* vacant O site near the interface of SiO2 on both polar faces of Al0.25Ga0.75N, interface 2: N-polar Al0.25Ga0.75N (000-1) vs. amorphous SiO2, site 1.8 Å inside the SiO2, bonded to 1 Ga + 1 Si: HISS (remark: one site in one model; shallow levels aren't counted; the defect moves or rebonds away from this site) stable charge with the Fermi level at the VBM of Al0.25Ga0.75N 2 e, stable charge with the Fermi level at the CBM of Al0.25Ga0.75N 0.00 e
* an N dangling bond (backed by three Ga) with added F near the interface of Al2O3 on Al0.25Ga0.75N(0001), 1.2 Å into the Al0.25Ga0.75N from interface 2, the N face, (000-1), of Al0.25Ga0.75N against Al2O3: TASK (remark: one site in one model; shallow levels aren't counted; a lower structure may be missing; the passivant doesn't stay bonded at the defect; the defect moves or rebonds away from this site; its depth differs with its charge) stable charge with the Fermi level at the VBM of Al0.25Ga0.75N 0.00 e, stable charge with the Fermi level at the CBM of Al0.25Ga0.75N -2 e
* near-interface Ga dangling bond (3 × N back bonds) with NH2 added, Si3N4 on polar Al0.25Ga0.75N faces, in Al0.25Ga0.75N, 0.6 Å from the metal-polar Al0.25Ga0.75N(0001)/Si3N4 interface (no. 1): HISS (remark: one site in one model; shallow levels aren't counted; a lower structure may be missing; the passivant also bonds to other atoms; the carrier is trapped on other atoms nearby; its depth differs with its charge) stable charge with the Fermi level at the VBM of Al0.25Ga0.75N 2 e, stable charge with the Fermi level at the CBM of Al0.25Ga0.75N 0.00 e